DFT results

| crystal | space group | system | method | remark | result |
|---|---|---|---|---|---|
| H-covered Si(001)-2×1 with rebonded SB steps | - | reaction Si3H8(g) + H* → Si2H5* + SiH4(g) (exchange with a surface group; the molecule's Si atom gives one of its own H atoms to the leaving group, and takes the surface's) at a surface Si atom that is rebonded to a step, 4.73 nm² cell | transition-state theory on rev-vdW-DF2//r2SCAN+rVV10 | not checked against measurements | log10 of the rate of crossing the barrier in s⁻¹ (from the gas at 1 Torr, per free site, 400 °C) -8.1; log10 of the rate of crossing the barrier in s⁻¹ (from the gas at 1 Torr, per free site, 600 °C) -5.9; log10 of the rate of crossing the barrier in s⁻¹ (from the gas at 1 Torr, per free site, 800 °C) -4.5; log10 of the rate of crossing the barrier in s⁻¹ (from the gas at 1 Torr, per free site, 1000 °C) -3.4; log10 of the rate constant of crossing the barrier in s⁻¹ (from the adsorbed state, 400 °C) 0.1; log10 of the rate constant of crossing the barrier in s⁻¹ (from the adsorbed state, 600 °C) 2.9 |
| Cr-doped rocksalt AlN with 33.3% of the cation sites substituted | - | stress-free, one quasi-random Al32Cr16N48 cell | HSE06 on r2SCAN+rVV10 geometries | not checked against measurements; an electronic state is unsure | highest filled level relative to the wurtzite phase's (aligned at the anions) -1.26 eV; lowest empty level relative to the wurtzite phase's (aligned at the anions) 0.31 eV |
| breakdown of CH₃N(C)CH already adsorbed on tungsten (110) into CH₃NC* and CH* | - | - | rev-vdW-DF2 | this method missed its lab check | activation barrier from the adsorbed reactant 0.52 eV |
| wurtzite-type Al₀.₆₇Sc₀.₃₃N doped with zinc on 4.17% of the cation sites and oxygen on 4.17% of the anion sites | - | stress-free, one quasi-random Al30Sc16Zn2N46O2 cell, single domain | r2SCAN+rVV10 | not checked against measurements | piezoelectric constant e33 2.89 C/m²; piezoelectric constant e31 -0.75 C/m²; piezoelectric constant e15 -0.24 C/m²; piezoelectric constant e31,f of a clamped film -2.75 C/m² |
| NiCl₂ bulk | R-3m | etch reaction NiCl2(s) + PF3(g) → NiCl2(PF3)(g) | rev-vdW-DF2//r2SCAN+rVV10 | only r2SCAN+rVV10 has a lab check's verdict; another spin state is close in energy; its electronic state is in doubt | overall reaction energy per atom removed 1.40 eV |
| gaseous SnClI⁻ | - | doublet, anion of: chloroiodotin | ωB97X-D3(BJ) | - | Hirshfeld charge on the Sn atom -0.16 e; Hirshfeld charge on the Cl atom -0.42 e; Hirshfeld charge on the I atom -0.42 e; Hirshfeld spin population on the Sn atom 0.87; Hirshfeld spin population on the Cl atom 0.06; Hirshfeld spin population on the I atom 0.07 |
| Al₃YN₄ | Cm | Ni substituting for Y (NiY), an ordered alloy | HSE06 | less sure for a partly filled d or f shell; a charge may not be stable; the carriers may be the host's own; the host's gap may be too narrow; this method missed its lab check | transition level above valence band (+4/+3) 0.12 eV; transition level below conduction band (+4/+3) 3.62 eV; transition level above valence band (+3/+1) 0.24 eV; transition level below conduction band (+3/+1) 3.50 eV |
| gas-phase negative ion formation via e⁻ + AsOCl₃ → AsOCl₂ + Cl⁻ | - | - | r2SCAN-D4//ωB97X-D3(BJ) | not checked against measurements | thermochemical threshold energy at 0 K -0.83 eV |